Q: What does vdW-DF-cx give for tungsten molybdenum carbide (W<sub>5</sub>Mo<sub>2</sub>C<sub>7</sub>) in Cm?
A: The density of states N(E) averaged over approximately E<sub>F</sub> ± 0.4 eV is 0.176 states/eV per atom.

Q: What does DFT-LDA give for InBN<sub>2</sub> in Pmm2 (remark: doubtful: it includes the strain energy of another functional's geometry)?
A: The E<sub>f</sub> is -0.2 eV per atom.

Q: What does DFT (PBE) give for monoclinic ZrO<sub>2</sub>?
A: The d<sub>min</sub>(Zr–any atom) is 2.052 angstrom.

Task: estimate the DFT (PBEsol) result for Li<sub>2</sub>Mn<sub>2</sub>PAs in P4mm.
Answer: E<sub>f</sub> -0.5 eV per atom

Task: estimate the PBE+D3(BJ) result for VWSSe<sub>3</sub> in P3m1 (ε<sub>biax</sub> = +2% in the (0001) plane).
Answer: atomic volume 20 Å^3/atom

Q: What does r2SCAN meta-GGA give for Sc<sub>2</sub>O<sub>2</sub>Se in I-4m2 (remark: doubtful: it includes the strain energy of another functional's geometry)?
A: The E<sub>f</sub> is -3.1 eV per atom.

Q: What does rSCAN give for ZrGe2SiO8 in C2 (remark: doubtful: it includes the strain energy of another functional's geometry)?
A: The E<sub>f</sub> is -2.4 eV per atom.

Task: estimate the DFT (PBE) result for MoRuSe<sub>2</sub>Te<sub>2</sub> in P2/m (at 1 GPa).
Answer: largest Te–ligand distance in the first coordination shell 2.884 angstrom and relative volume change -0.989 %